Cs3NiO2 (space group P4_2/mnm) / PBE / calculated band gap: 0.00 eV
AsBeNa (space group P4/nmm) / HSE06, on the structure from r²SCAN+rVV10 / electronic permittivity in HSE06: 7.32
AlGeSc2Ti (space group P4mm) / PBE / net magnetic moment: 0.00 μB/atom
Rb2AgCuF6 (space group I4/mmm), no spin / r2SCAN / formation energy: -2.21 eV/atom
MnNaO6Pd2 (space group C2) / r²SCAN+U / formation energy: -1.16 eV/atom
EuLi3MoN4 (space group I222), U: 5, valence: 3 / r²SCAN+U, with Eu³⁺ and U = 5 eV / band gap with the 4f electrons by r2SCAN+U: 0.35 eV
CuMn2Sb2 (space group P-6m2) / r²SCAN+rVV10 / calculated band gap: 0.00 eV
FO3TaZn (space group P-1) / r²SCAN+rVV10 / net magnetic moment: 0.00 μB/atom
beryllium metaphosphate (space group P6_222) / r²SCAN+rVV10 / density: 1.32 g/cm³ / energy above competing phases: 73 meV/atom / cohesive energy: 5.58 eV/atom
NaPbPt3Tl (space group P6_3/mmc) / r²SCAN+rVV10 / density: 13.10 g/cm³ / cohesive energy: 4.37 eV/atom / states at Fermi level: 0.19 per eV per atom
BaHPO4·H2O (space group P2_1) / r²SCAN+rVV10 / volume: 12.1 Å³/atom
CaLa3O12V4 (space group P-42m) / r2SCAN / density: 6.06 g/cm³ / energy above competing phases: 7 meV/atom / cohesive energy: 6.55 eV/atom / states at Fermi level: 0.27 per eV per atom